Calculated properties

NiAgSrAs<sub>2</sub> (I-4m2) (+2% equibiaxial strain in (001), other strain components zero) was studied in GGA-PBEsol, where its DOS near E<sub>F</sub> (about ±0.2 eV) equals 0.388 states/eV per atom, its E(ε) − E(0) equals 8.096 meV/atom and its average in-plane stress (σ<sub>xx</sub> + σ<sub>yy</sub>)/2 (tensile > 0) equals 3.215 GPa.
Within GLLB-SC, Si<sub>2</sub>GeO<sub>6</sub> (C222) is found to have a theoretical band gap of 8.03 eV.
α-quartz SiO2 (P3221) was studied in GGA-PBE, where its lowest optical-branch frequency at the BZ center (negative for an imaginary mode) equals 112.7 cm-1, its average electronic part of the relative permittivity equals 2.418, its zero-frequency electronic refractive index (directional average) equals 1.555 and its birefringence n<sub>∥</sub> − n<sub>⊥</sub> relative to the optic axis equals 0.010. In experiments on it, the electronic permittivity is 2.4 (α-quartz), the refractive index is 1.5 (quartz, rounded) and the size of the birefringence is 0.009 (quartz, approximate value).
NiCo<sub>3</sub>Si<sub>8</sub> (Cmmm) (external pressure of 15 GPa) was studied in MACE-MPA-0 (machine-learned potential), where its mean atomic volume equals 12.2 A^3/atom.